{"compound": "rhombohedral Hf2N5VZr2", "space_group": "R-3m", "system": "O_N defect (next to 3 Hf and 3 Zr), 1 in 20", "method": "DFT (r2SCAN)", "unit-cell edge length a [angstrom]": 3.211, "lattice constant c [angstrom]": 38.41, "⟨d_NN⟩ (dopant site, 6-fold coordination) [angstrom]": 2.356}
{"compound": "monoclinic C2Ge13Sn", "space_group": "Cm", "system": "As_Ge defect (site 1 of 13), 1 in 39", "method": "DFT (r2SCAN)", "unit-cell edge length a [angstrom]": 6.735, "b lattice parameter [angstrom]": 3.891, "lattice constant c [angstrom]": 25.71, "⟨d_NN⟩ (dopant site, 4-fold coordination) [angstrom]": 2.475, "lattice volume change on a per-atom basis [%]": 0.589}
{"compound": "C40 CrSi2", "space_group": "P6222", "system": "Ca substituting for Cr, 1 in 9", "method": "DFT (r2SCAN)", "unit-cell edge length a [angstrom]": 4.478, "lattice constant c [angstrom]": 6.370, "⟨d_NN⟩ (dopant site, 10-fold coordination) [angstrom]": 2.639, "lattice volume change on a per-atom basis [%]": 6.114}
{"compound": "Au2Sc2Zn3", "system": "(100) thin film, about 9 Å thick (on the ordered crystal's own axes)", "method": "DFT-PBEsol", "unit-cell edge length a [angstrom]": 4.323, "b lattice parameter [angstrom]": 6.335, "mean distance to the closest neighbouring atom [angstrom]": 2.573, "vertical distance between the top and bottom atoms [angstrom]": 6.678}
{"compound": "ZrS", "space_group": "P4/nmm", "system": "O substituting for S, 1 in 16", "method": "DFT (r2SCAN)", "unit-cell edge length a [angstrom]": 3.572, "lattice constant c [angstrom]": 5.557, "⟨d_NN⟩ (dopant site, 6-fold coordination) [angstrom]": 2.517, "lattice volume change on a per-atom basis [%]": -1.487}
{"compound": "tetragonal GaLa5Se4", "space_group": "I4/m", "method": "DFT (r2SCAN)", "unit-cell edge length a [angstrom]": 9.757, "lattice constant c [angstrom]": 6.138, "mass density [g cm⁻³]": 6.139, "mean distance to the closest neighbouring atom [angstrom]": 3.061, "shortest interatomic distance [angstrom]": 3.052}
{"compound": "FeGa3", "space_group": "P42/mnm", "system": "Re substituting for Fe, 1 in 8", "method": "DFT (r2SCAN)", "remark": "doubtful", "unit-cell edge length a [angstrom]": 6.231, "lattice constant c [angstrom]": 6.594, "⟨d_NN⟩ (dopant site, 9-fold coordination) [angstrom]": 2.527, "lattice volume change on a per-atom basis [%]": 3.040}
{"compound": "tetragonal NNiSiSr", "space_group": "P4/nmm", "system": "O_N defect, 1 in 8", "method": "DFT (r2SCAN)", "unit-cell edge length a [angstrom]": 3.779, "lattice constant c [angstrom]": 8.640, "mean distance between the dopant and the closest atom [angstrom]": 1.708, "lattice volume change on a per-atom basis [%]": -0.429}
{"compound": "orthorhombic AsBiS3", "space_group": "Pnma", "method": "DFT-PBEsol", "unit-cell edge length a [angstrom]": 9.214, "b lattice parameter [angstrom]": 3.773, "lattice constant c [angstrom]": 12.99, "mass density [g cm⁻³]": 5.591, "mean distance to the closest neighbouring atom [angstrom]": 2.506, "shortest interatomic distance [angstrom]": 2.384}
{"compound": "orthorhombic CoFeNi", "space_group": "Pnma", "method": "DFT-PBEsol", "unit-cell edge length a [angstrom]": 4.292, "b lattice parameter [angstrom]": 3.989, "lattice constant c [angstrom]": 7.449, "mass density [g cm⁻³]": 9.037, "mean distance to the closest neighbouring atom [angstrom]": 2.443, "shortest interatomic distance [angstrom]": 2.435}
{"compound": "rhombohedral Fe9Hf2Zr", "space_group": "R-3m", "system": "Nb_Zr defect, 1 in 4", "method": "DFT (r2SCAN)", "unit-cell edge length a [angstrom]": 4.935, "lattice constant c [angstrom]": 23.85, "⟨d_NN⟩ (dopant site, 20-fold coordination) [angstrom]": 3.087, "lattice volume change on a per-atom basis [%]": -0.538}
{"compound": "O2Ti-II", "space_group": "Pbcn", "system": "Co_Ti defect, 6.25% Co", "method": "DFT (r2SCAN)", "remark": "doubtful: the run may have ended in a false, metastable or unconverged electronic or spin state", "unit-cell edge length a [angstrom]": 4.540, "b lattice parameter [angstrom]": 5.516, "lattice constant c [angstrom]": 4.890, "⟨d_NN⟩ (dopant site, 6-fold coordination) [angstrom]": 1.969, "lattice volume change on a per-atom basis [%]": -0.146}
{"compound": "orthorhombic In3N8Sc5", "space_group": "Amm2", "method": "DFT (r2SCAN)", "unit-cell edge length a [angstrom]": 3.241, "b lattice parameter [angstrom]": 12.88, "lattice constant c [angstrom]": 9.141}
{"compound": "monoclinic Fe2O7P2", "space_group": "C2/m", "method": "DFT (r2SCAN)", "unit-cell edge length a [angstrom]": 6.513, "b lattice parameter [angstrom]": 8.039, "lattice constant c [angstrom]": 4.682, "mass density [g cm⁻³]": 3.946, "mean distance to the closest neighbouring atom [angstrom]": 1.619, "cell angle beta (conventional cell) [degrees]": 101.3}
{"compound": "monoclinic Ge5NiPt4Ti5", "space_group": "Cm", "method": "DFT (r2SCAN)", "unit-cell edge length a [angstrom]": 7.210, "b lattice parameter [angstrom]": 4.163, "lattice constant c [angstrom]": 17.18}
{"compound": "monoclinic BaMgS4Si", "space_group": "P21/m", "method": "DFT (r2SCAN)", "unit-cell edge length a [angstrom]": 6.070, "b lattice parameter [angstrom]": 6.829, "lattice constant c [angstrom]": 8.381}